Q: What does DFT (r2SCAN) give for Li substituting for Na (site 2 of 2) in Na2CaSnBr6 (R3) (1 in 6)?
A: The a-axis lattice constant is 7.359 Å, the c-axis lattice parameter is 19.97 Å, the average distance from the impurity site to the 6 nearest atoms is 2.821 Å and the ΔV_atom/V_atom is -1.794 %.

Q: What does HISS give for the (001) surface of PaCl4 (I41/amd) (11.2 Å film)?
A: The magnetic moment is 0.20 Bohr magnetons per atom.

Task: estimate the DFT (r2SCAN) result for a neutral O interstitial in PdAu6Cu (P4/mmm) (32-atom cell).
Answer: maximum atomic displacement in the host lattice 0.352 Å

Task: estimate the hybrid DFT (HSE06) result for the B3NPAs(010) surface (Cm, #8) (4.4 Å film).
Answer: E_vac − E_VBM 5.62 eV

Task: estimate the optPBE-vdW result for UBN (Cmcm, #63).
Answer: density of states within about 0.2 eV of the Fermi energy 1.282 states/eV per atom

Task: estimate the DFT (PBEsol) result for a Bi dopant on a S site (Bi_S) in germanium disulphide (I-42d, #122) (1 in 20).
Answer: computed gap between the highest occupied and lowest unoccupied levels 0.225 eV

Task: estimate the DFT (PBEsol) result for the (110) face of SrRhZn intermetallic (Pnma, #62) (7.7 Å film).
Answer: work function 2.99 eV

Task: estimate the hybrid DFT (HSE06) result for the (100) surface of AuCu2In4 (C2/m) (3.6 Å film).
Answer: computed band-gap energy 0.00 eV